| Crystal | Symmetry | Case | Theory | Remark | Result |
|---|---|---|---|---|---|
| trigonal MoSTe | No. 164 | +0.8% biaxial strain in the (0001) plane | LDA | - | energy relative to the unstrained structure 1.850 meV atom⁻¹; average in-plane stress (tensile positive) 1.760 GPa |
| monoclinic Ga$_5$Al$_3$As$_4$Sb$_4$ | No. 8 | - | LDA | - | volume per atom 25 A^3/atom |
| orthorhombic SnSi$_3$O$_8$ | No. 65 | - | PBEsol | - | calculated energy gap 3.3 eV |
| orthorhombic Y$_2$V$_2$AlSb | No. 38 | - | SevenNet-l3i5 (machine-learned potential) | not the ground state; without LO-TO splitting | top zone-centre optical mode 324 cm-1 |